DFT results

NaMnP (space group P4/nmm) / HSE06 hybrid DFT / net magnetic moment μ: 0.91 Bohr magnetons per atom